DFT-r2SCAN gives Mn7NiSn [P3m1] a misfit strain for the best simple symmetry-preserving match to Co(0001) of 2.2 %.